Q: What does DFT (r2SCAN) give for Ga2Al3P3Sb2 (space group R3m)?
A: The volume is 23.7 Å^3/atom.

Q: What does hybrid DFT (HSE06) give for N3TaW2 (space group P4/mmm)?
A: The volume is 11.7 Å^3/atom.

Task: estimate the MACE-MPA-0 (machine-learned potential) result for InGaZnO4 (IGZO) (space group R3m) (at 16 GPa).
Answer: volume 11.2 Å^3/atom

Q: What does DFT-PBEsol give for Co4MoTi5 (space group P4/mmm) (+0.75% biaxial strain in the (110) plane)?
A: The volume is 13.3 Å^3/atom.

Q: What does SevenNet-0 (machine-learned potential) give for ordered PbSi0.25Ge0.75 (space group P3m1) (-0.75% biaxial strain in the (10-10) plane)?
A: The volume is 33.7 Å^3/atom.

Task: estimate the DFT (r2SCAN) result for Zr5Cd (space group P4/mmm).
Answer: volume 22.8 Å^3/atom

Task: estimate the r2SCAN+D3(BJ) result for LaFBr2 (space group P63/mmc) (+1.5% uniaxial strain along [11-20]).
Answer: volume 27.1 Å^3/atom

Task: estimate the PET-OMat-S+D3(BJ) (machine-learned potential) result for AlB4N5 (space group Imm2).
Answer: volume 6.7 Å^3/atom